Computed values

RPBE+U gives BaCaTiRuO6 (Pmmm) (remark: doubtful: it includes the strain energy of another functional's geometry) an enthalpy of mixing ΔH_mix from the P4/mmm end members Ba2TiRuO6 and Ca2TiRuO6 of 5.697 meV atom⁻¹.